Simulation summary

A surface Ru atom (bonded to 9 Ru, and to S of the adsorbate; level with the adsorbate-free surface's top heavy atom; one of 2 alike) beside intact adsorbed PhSH on bare (0001)-oriented ruthenium surface (0.99 nm⁻² coverage) was studied in r2SCAN+rVV10 (remark: at best metastable, as a reacted form is lower), where its shortest bond length Ru-Ru equals 2.60 Å, its longest bond length Ru-Ru equals 2.76 Å and its bond length Ru-S (to the adsorbate) equals 2.35 Å.